Task: estimate the r2SCAN result for brittle cleavage along a (100) sheet of Al solutes occupying Cu lattice sites in Cu (space group Fm-3m) (3.92 Al atoms/nm² (1 per 4 primitive surface cells), charge-neutral supercell, cleaved between atomic layers 1.79 Å apart).
Answer: rigid decohesion energy at an opening of 0.25 Å 0.266 J m⁻², rigid decohesion energy at an opening of 0.45 Å 0.679 J m⁻², rigid decohesion energy at an opening of 0.56 Å 0.934 J m⁻², rigid decohesion energy at an opening of 0.65 Å 1.143 J m⁻², rigid decohesion energy at an opening of 0.9 Å 1.690 J m⁻² and rigid decohesion energy at an opening of 1.4 Å 2.501 J m⁻²

Task: estimate the r2SCAN result for cleavage through a sheet of P on Ge sites in the (111) plane of Ge (space group Fd-3m) (1.79 P per nm² or 1 per 4 primitive cells of the plane, neutral cell, cut between atomic planes 2.46 Å apart).
Answer: rigid decohesion energy at an opening of 0.25 Å 0.176 J m⁻², rigid decohesion energy at an opening of 0.45 Å 0.445 J m⁻², rigid decohesion energy at an opening of 0.53 Å 0.560 J m⁻², rigid decohesion energy at an opening of 0.65 Å 0.734 J m⁻², rigid decohesion energy at an opening of 0.9 Å 1.075 J m⁻² and rigid decohesion energy at an opening of 1.4 Å 1.614 J m⁻²